Simulation summary

CoSbAs (#14)
functional: r²SCAN+rVV10
density: 8.14 g/cc
energy above the convex hull of competing phases: -19 meV atom⁻¹
cohesive energy: 3.86 eV atom⁻¹

Ge2MoO6 (#15)
functional: r²SCAN+U
density: 4.70 g/cc
energy above the convex hull of competing phases: 109 meV atom⁻¹

CaPbMg14Te16 (#115)
functional: r²SCAN
density: 3.88 g/cc
cohesive energy: 3.07 eV atom⁻¹

Hg2Mo3I8 (P-1)
functional: r²SCAN+rVV10
density: 6.13 g/cc
cohesive energy: 2.78 eV atom⁻¹

Y3Ni2Si2I (P63/mmc)
functional: r²SCAN
density: 5.49 g/cc
energy above the convex hull of competing phases: -16 meV atom⁻¹
cohesive energy: 5.01 eV atom⁻¹
electronic density of states at the Fermi level N(EF): 0.45 per eV per atom

Sr2RuTaO6 (#14)
functional: r²SCAN
density: 7.29 g/cc
energy above the convex hull of competing phases: 13 meV atom⁻¹
cohesive energy: 6.24 eV atom⁻¹

NiWN2 (#194)
functional: r²SCAN
density: 11.79 g/cc
energy above the convex hull of competing phases: 30 meV atom⁻¹
cohesive energy: 5.87 eV atom⁻¹
electronic density of states at the Fermi level N(EF): 0.11 per eV per atom

3R-AgScO2
functional: r²SCAN
density: 5.57 g/cc
energy above the convex hull of competing phases: -32 meV atom⁻¹
cohesive energy: 5.64 eV atom⁻¹

NaSr6O6F (R-3)
functional: PBEsol
density: 4.74 g/cc

KMg2RhSb3O11(OH) (#2)
functional: r²SCAN
density: 5.00 g/cc
cohesive energy: 4.47 eV atom⁻¹

half-Heusler TaFeSb
functional: r²SCAN
density: 11.51 g/cc
energy above the convex hull of competing phases: -55 meV atom⁻¹
cohesive energy: 5.24 eV atom⁻¹

Sn3O4 (P42/mbc)
functional: r²SCAN+rVV10
density: 6.06 g/cc
cohesive energy: 4.74 eV atom⁻¹